DFT results

| crystal | space group | system | method | density of states within about 0.4 eV of the Fermi energy [states/eV per atom] |
|---|---|---|---|---|
| TiMoC | R3m | boron substituting for carbon (site 2 of 2), 1-in-8 replacement | r2SCAN | 0.711 |